First-principles data

We ran PBEsol on HSE06 geometries on N_O in o-hafnia in Pca2_1 (charge 0, spin 1/2, on the O site with 3 Hf at a mean 2.10 Å, about C1 symmetry, nucleus: Hf with 1 N at 2.10 Å and 6 O at 2.11 to 2.24 Å, 2.1 Å from the atom with the most spin) (remark: the electron may be partly the host's own; the isotropic part lacks core polarization) and found that its isotropic component of the ¹⁷⁷Hf hyperfine tensor is -20.7 MHz and its axial part (A∥ − A_iso)/2 of the ¹⁷⁷Hf hyperfine tensor is 0.49 MHz.

We ran PBEsol on HSE06 geometries on V_Zr in ordered Hf0.5Zr0.5O2 in Pc (polar orthorhombic phase, Hf and Zr in alternate (001) planes, charge -1, spin 1/2, about C1 symmetry, nucleus: Hf with 7 O at 2.02 to 2.39 Å, 2.39 Å from the atom with the most spin) (remark: the state is in doubt; the isotropic part lacks core polarization) and found that its isotropic component of the ¹⁷⁷Hf hyperfine tensor is -4.03 MHz and its axial part (A∥ − A_iso)/2 of the ¹⁷⁷Hf hyperfine tensor is 1.34 MHz.

We ran r²SCAN on HSE06 geometries on P on Si's site in HfSiO4 in I41/amd (charge 0, spin 1/2, about C2 symmetry, nucleus: Hf with 8 O at 2.11 to 2.27 Å, 3.5 Å from the atom with the most spin, mean of 2 alike) (remark: this charge is never the stable one; the isotropic part lacks core polarization) and found that its isotropic component of the ¹⁷⁷Hf hyperfine tensor is -8.14 MHz and its axial part (A∥ − A_iso)/2 of the ¹⁷⁷Hf hyperfine tensor is 0.32 MHz.